Within RPBE, substitutional Co on the Al site at the Σ3 (112)[1$\bar{1}$0] symmetric tilt grain boundary of CsCl-type RhAl (solute coverage of one atom per 0.87 nm²) (remark: not checked against measurements) is found to have an energy of the solute at its most stable segregation site minus that on a substitutional site in bulk RhAl of -0.17 eV.